Computed values

Task: estimate the rev-vdW-DF2 result for the reaction Ir(EtCp)(chd)* → Ir(EtCp)* + chd* on Ir(111) precovered with 5.6 NH per nm² (1.61 nm² cell, chd: 1,3-cyclohexadiene) (remark: the surface itself rearranges; counts from the reactant's rearranged layer; the top may be too high, as its layer is in a higher form than the reactant's; the search may have missed a lower arrangement of the layer; DFT didn't follow the whole path).
Answer: length of the breaking Ir-C bond in the transition state 2.71 Å, TS imaginary mode frequency with a frozen slab (absolute value) 103 cm⁻¹, net Bader charge of the adsorbate at the transition state 0.23 e and zero-point vibrational energy correction to the forward reaction barrier -0.06 eV